optB88-vdW//rev-vdW-DF2 predicts that cyclo[CH2CH2CHCHCH2CHCHCH]* + * → cyclo[CH2CHCHCH2CHCHCHCH]* + H* over Rh(100) (remark: the same calculation in rev-vdW-DF2 missed its lab check) has a reaction barrier measured from the adsorbed reactant of 0.33 eV. RPBE//rev-vdW-DF2 gives the reaction Ti(CH3CH(CH3)O)2* → Ti(CH3CH(CH3)O)* + CH3CH(CH3)O* on Si/Ti-terminated Ti5Si3(0001) (remark: the program warned about an electronic state; the saddle has no imaginary mode on a rigid slab) a reaction barrier measured from the adsorbed reactant of 0.78 eV. optB88-vdW//rev-vdW-DF2 predicts that SiHCl3(ads) → SiHCl2(ads) + Cl(ads) on TaSi2(10-12) (Si termination, F precoverage 15.7 nm⁻²) (1.53 nm² cell) (remark: the same calculation in rev-vdW-DF2 missed its lab check on clean surfaces' barriers; the surface itself rearranges; the layer rearranges into a lower form than its reference; the layer has a lower arrangement that the search missed; counts from the reactant's rearranged layer; the top may be too high, as its layer is in a higher form than the reactant's; the search may have missed a lower arrangement of the layer; may include a further rebuilding of the surface; further bonds break past the saddle) has a reaction barrier measured from the adsorbed reactant of 2.61 eV. rev-vdW-DF2 predicts that the reaction Ru(C6H6)(chd)* → Ru(C6H6)* + chd* on Ru(10-15) precovered with 1.2 chd per nm² (1.69 nm² cell, chd: 1,3-cyclohexadiene) (remark: this method missed its lab check on clean surfaces' barriers; an adsorbate's ring lies on the surface, and has nearly left its metal; DFT didn't follow the whole path) has a reaction barrier measured from the adsorbed reactant of 0.11 eV. rev-vdW-DF2 gives the breakup of surface-bound ScI2 into an adsorbed ScI fragment and one iodine adatom on the scandium/silicon-terminated (010) face of ScSi (c the shortest axis, b the longest) (remark: this method missed its lab check) a reaction barrier measured from the adsorbed reactant of 0.93 eV. RPBE//rev-vdW-DF2 predicts that SiCl2F(ads) → SiClF(ads) + Cl(ads) on Si-terminated Mo5Si3(110) has a reaction barrier measured from the adsorbed reactant of 0.16 eV. RPBE//rev-vdW-DF2 gives the SiH2I2* → SiHI2* + H* step on IrSi(011) with Si termination, axes b < a < c, and 8.9 Cl per nm² preadsorbed (1.57 nm² cell) (remark: it may split as it lands; only an estimate, as no saddle converged; the reactant is unbound in this method, so this means little) a reaction barrier measured from the adsorbed reactant of 2.35 eV. r²SCAN+rVV10//rev-vdW-DF2 gives the reaction CH3NH2* → CH2NH2* + H* on Al/Ru-terminated RuAl(110) (remark: the same calculation in rev-vdW-DF2 missed its lab check; the slab's lower magnetic state isn't used) a reaction barrier measured from the adsorbed reactant of 0.67 eV and an Ea,app (from the gas-phase reactant) of -0.69 eV. RPBE//rev-vdW-DF2 predicts that the reaction Pt(CH3)2(cod)* → Pt(CH2)(CH3)(cod)* + H* on Pt(111) (cod: 1,5-cyclooctadiene) (remark: it probably has a faster way to split; the reactant is unbound in this method, so this means little) has a reaction barrier measured from the adsorbed reactant of 0.89 eV. RPBE//rev-vdW-DF2 gives CH2CHCH2(ads) → CH2CHCH(ads) + H(ads) on Al-terminated NiAl(100) a reaction barrier measured from the adsorbed reactant of 1.29 eV. rev-vdW-DF2 predicts that CH3C(CH3)NCHCH2(ads) → CH3C(CH3)NCHCH(ads) + H(ads) on Al-terminated Ni2Al3(10-11) (remark: this method missed its lab check) has a reaction barrier measured from the adsorbed reactant of 1.30 eV and an Ea,app (from the gas-phase reactant) of -1.59 eV. RPBE//rev-vdW-DF2 gives the reaction SiH2I2* → SiHI2* + H* on Si-terminated MnP-type RhSi(011) (axes b < a < c) precovered with 12.6 Si per nm² (1.58 nm² cell) (remark: the search may have missed a lower arrangement of the layer; the reactant is unbound in this method, so this means little) a reaction barrier measured from the adsorbed reactant of 0.48 eV.